Formula; System; Method; Remark; Result
solid Nb(C5H15N2Si)2(NHtBu)(NtBu) (C5H15N2Si has SMILES CN(C)[N-][Si](C)(C)C); ordered representation of a disordered molecular crystal, in space group P21/c, primitive cell containing 4 formula units; PBE0-D4//rev-vdW-DF2; the same calculation in rev-vdW-DF2 missed its lab check on differences between like compounds; "electronic energy change on sublimation (no vibrational terms) 107.8 kJ/mol; enthalpy of sublimation at 298 K, estimated as the static sublimation energy minus 2RT 102.9 kJ/mol; D4 dispersion contribution to the static sublimation energy 130.8 kJ/mol"
HgCl2(s); molecular crystal, space group Pnma, Z = 4; rev-vdW-DF2; "this method missed its lab check on differences between like compounds; this functional's sublimation energies depend on the pseudopotentials"; "electronic energy change on sublimation (no vibrational terms) 77.8 kJ/mol; molar enthalpy of sublimation at T = 298 K 74.1 kJ/mol; intermolecular cohesive energy (molecules fixed in their crystal conformation) 80.8 kJ/mol; conformational energy change from the in-crystal to the relaxed gas-phase geometry -3.1 kJ/mol"
solid Ta(C2H6NO)2(NMe2)3 (C2H6NO has SMILES CN(C)[O-]); molecular crystal, space group P21/c, Z = 4 in the primitive cell; PBE0-D4//rev-vdW-DF2; the same calculation in rev-vdW-DF2 missed its lab check on differences between like compounds; "electronic energy change on sublimation (no vibrational terms) 88.0 kJ/mol; enthalpy of sublimation at 298 K, estimated as the static sublimation energy minus 2RT 83.0 kJ/mol; D4 dispersion contribution to the static sublimation energy 90.1 kJ/mol"
Cr(C6H6)2(s); molecular crystal, space group Pa-3, 4 formula units per primitive cell; PBE0-D4//rev-vdW-DF2; the same calculation in rev-vdW-DF2 missed its lab check on differences between like compounds; "electronic energy change on sublimation (no vibrational terms) 83.5 kJ/mol; molar enthalpy of sublimation at T = 298 K 78.7 kJ/mol; D4 dispersion contribution to the static sublimation energy 90.5 kJ/mol"
solid In(C14H26N3)(Me)2 (C14H26N3 has SMILES CC(C)(C)NCc1ccc(CNC(C)(C)C)[n-]1); molecular crystal, space group P-1, Z = 2 in the primitive cell, hypothetical structure based on the Al analogue; rev-vdW-DF2; "this method missed its lab check on differences between like compounds; the real compound may be bridged, and far less volatile; this functional's sublimation energies depend on the pseudopotentials"; "electronic energy change on sublimation (no vibrational terms) 144.6 kJ/mol; enthalpy of sublimation at 298 K, estimated as the static sublimation energy minus 2RT 139.7 kJ/mol; intermolecular cohesive energy (molecules fixed in their crystal conformation) 153.3 kJ/mol; conformational energy change from the in-crystal to the relaxed gas-phase geometry -8.7 kJ/mol"
sublimation 1/2 Zr2(NMe2)6I2(s) → ZrC6H18IN3(g); molecular crystal, space group P-1, Z = 2 in the primitive cell; rev-vdW-DF2; "this method missed its lab check on differences between like compounds; this functional's sublimation energies depend on the pseudopotentials"; "electronic energy change on sublimation (no vibrational terms) 126.4 kJ/mol; enthalpy of sublimation at 298 K, estimated as the static sublimation energy minus 2RT 121.4 kJ/mol"
solid Zn(C8H17N2)2 (C8H17N2 has SMILES C=C([N-]N(C)C)C(C)(C)C); molecular crystal, space group P-1, Z = 2 in the primitive cell; r²SCAN-D4//rev-vdW-DF2; the same calculation in rev-vdW-DF2 missed its lab check on differences between like compounds; "electronic energy change on sublimation (no vibrational terms) 108.6 kJ/mol; enthalpy of sublimation at 298 K, estimated as the static sublimation energy minus 2RT 103.6 kJ/mol; D4 dispersion contribution to the static sublimation energy 73.7 kJ/mol"
sublimation 1/2 Ga2(C4H11N2)2(Me)4(s) → GaC6H17N2(g) (C4H11N2 has SMILES CC(C)(C)N[NH-]); molecular crystal, space group Pca21, 4 formula units per primitive cell, an ordered model of a disordered crystal; PBE0-D4//rev-vdW-DF2; the same calculation in rev-vdW-DF2 missed its lab check on differences between like compounds; "electronic energy change on sublimation (no vibrational terms) 143.9 kJ/mol; enthalpy of sublimation at 298 K, estimated as the static sublimation energy minus 2RT 138.9 kJ/mol"
solid Ti(C5Me5)(C5H12NO)(Me)2 (C5H12NO has SMILES CN([O-])C(C)(C)C); molecular crystal, space group P21/c, Z = 4 in the primitive cell; r²SCAN+rVV10//rev-vdW-DF2; the same calculation in rev-vdW-DF2 missed its lab check on differences between like compounds; "electronic energy change on sublimation (no vibrational terms) 123.7 kJ/mol; enthalpy of sublimation at 298 K, estimated as the static sublimation energy minus 2RT 118.8 kJ/mol"
sublimation Ga2(C2H6NO)2(Me)4(s) → Ga2(C2H6NO)2(Me)4(g) (C2H6NO has SMILES CN(C)[O-]); molecular crystal, space group P21/c, Z = 2 in the primitive cell; r²SCAN-D4//rev-vdW-DF2; the same calculation in rev-vdW-DF2 missed its lab check on differences between like compounds; "electronic energy change on sublimation (no vibrational terms) 101.2 kJ/mol; molar enthalpy of sublimation at T = 298 K 96.2 kJ/mol; D4 dispersion contribution to the static sublimation energy 61.8 kJ/mol"
solid Mg(thd)2(en); ordered representation of a disordered molecular crystal, in space group P-1, primitive cell containing 4 formula units; PBE0-D4//rev-vdW-DF2; the same calculation in rev-vdW-DF2 missed its lab check on differences between like compounds; "electronic energy change on sublimation (no vibrational terms) 135.6 kJ/mol; enthalpy of sublimation at 298 K, estimated as the static sublimation energy minus 2RT 130.6 kJ/mol; D4 dispersion contribution to the static sublimation energy 143.9 kJ/mol"
solid Ti(C13H14)(OMe)(Me) (C13H14 has SMILES CC(C)(c1ccc[cH-]1)c1ccc[cH-]1); molecular crystal, space group P21/c, Z = 4 in the primitive cell, hypothetical structure based on the Zr analogue; r²SCAN-D4//rev-vdW-DF2; the same calculation in rev-vdW-DF2 missed its lab check on differences between like compounds; "electronic energy change on sublimation (no vibrational terms) 99.8 kJ/mol; enthalpy of sublimation at 298 K, estimated as the static sublimation energy minus 2RT 94.9 kJ/mol; D4 dispersion contribution to the static sublimation energy 62.3 kJ/mol"
solid C8H22Cl2Ge3N2 (SMILES [CH3][Ge]([CH3])([CH3])[N]1CC[N]([Ge]([CH3])([CH3])[CH3])[Ge]1([Cl])[Cl]); molecular crystal, space group Pbcn, 4 formula units per primitive cell, hypothetical packing copied from the Si analogue; r²SCAN-D4//rev-vdW-DF2; the same calculation in rev-vdW-DF2 missed its lab check on differences between like compounds; "electronic energy change on sublimation (no vibrational terms) 96.8 kJ/mol; enthalpy of sublimation at 298 K, estimated as the static sublimation energy minus 2RT 91.9 kJ/mol; D4 dispersion contribution to the static sublimation energy 65.5 kJ/mol"
solid Sn(hmds)(C7H11N2) (C7H11N2 has SMILES CN(C)Cc1ccc[n-]1); molecular crystal, space group P21/c, Z = 4 in the primitive cell; PBE0-D4//rev-vdW-DF2; the same calculation in rev-vdW-DF2 missed its lab check on differences between like compounds; "electronic energy change on sublimation (no vibrational terms) 116.8 kJ/mol; enthalpy of sublimation at 298 K, estimated as the static sublimation energy minus 2RT 111.8 kJ/mol; D4 dispersion contribution to the static sublimation energy 122.1 kJ/mol"
solid Y(C5Me5)2(allyl); molecular crystal, space group P21/c, Z = 4 in the primitive cell; r²SCAN+rVV10//rev-vdW-DF2; the same calculation in rev-vdW-DF2 missed its lab check on differences between like compounds; "electronic energy change on sublimation (no vibrational terms) 133.6 kJ/mol; enthalpy of sublimation at 298 K, estimated as the static sublimation energy minus 2RT 128.6 kJ/mol"
Ti(C7H13BN)Cl3(s); molecular solid, space group P21, 2 formula units in the primitive cell; PBE0-D4//rev-vdW-DF2; the same calculation in rev-vdW-DF2 missed its lab check on differences between like compounds; "electronic energy change on sublimation (no vibrational terms) 89.8 kJ/mol; molar enthalpy of sublimation at T = 298 K 85.7 kJ/mol; D4 dispersion contribution to the static sublimation energy 86.0 kJ/mol"